Computed values

Within PBEsol ΔSCF on r²SCAN geometries, B on Si's site next to Cl on C's site in 4H-SiC (P63mc) (4H polytype, charge +2, on the Si site with 4 C at 1.88 to 1.89 Å and the C site with 4 Si at 1.88 to 1.90 Å, atom: Cl with 3 Si at 2.24 to 2.25 Å and 1 B at 2.37 Å, part of the defect) (remark: such values missed their lab check, which had only other elements) is found to have a Cl 2p core-level shift with respect to Cl_C in the +3 charge state of -0.67 eV.